Computed values

We ran transition-state theory on r²SCAN+rVV10 (no better than guessing on published processes) on the initial uptake of bis(acetylacetonato)dicarbonylruthenium after the inhibitor aniline (100 Pa; a layer with a one-molecule gap in each cell wherever it stays) on clean Ru(0001) compared with amorphous SiO$_{2}$ with an OH density of 4.1 nm⁻² (at 10 Pa precursor) (remark: this method missed its lab check on sticking probabilities; first steps on ideal surfaces, not a film's selectivity; one patch of a glass that a learned potential made; the limits are for a further step that takes 1 s or no time; the slab has a lower form; this approach missed its lab check on selectivity; uptake on Ru(0001) may be too high; uptake on SiO2 is rough) and found that its minimum log10 ratio of the uptake rate on Ru(0001) to that on SiO$_{2}$ at 150 °C is 5.9 and its upper limit of log10(R_Ru(0001)/R_SiO$_{2}$) for uptake at 150 °C is 11.0.